Calculated properties

vdW-DF-cx gives Lu<sub>2</sub>IrCo (space group P4/mmm, tetragonal) (under 2.5 GPa) a mean Fermi speed of 4.452 10⁵ m/s, a spin polarisation in the vicinity of the Fermi level of 27.53 % and a highest spin moment of any atom of 0.479 Bohr magnetons.

DFT (PBEsol) predicts that Co<sub>3</sub>PtNi<sub>2</sub> (space group I4<sub>1</sub>/amd, tetragonal) has an average DOS within approximately ±0.4 eV of the Fermi level of 1.185 states/eV per atom, a spin polarisation in the vicinity of the Fermi level of -61.05 % and a highest spin moment of any atom of 1.715 Bohr magnetons.

DFT (r2SCAN) gives LuMn2Sn2 (space group I4/mmm) (remark: not the ground state) a net spin moment of 1.56 μ_B/atom.

DFT (LDA) predicts that SrLi<sub>2</sub>Pt (space group Cmcm, orthorhombic) has a ΔH<sub>f</sub> of -0.46 eV per atom.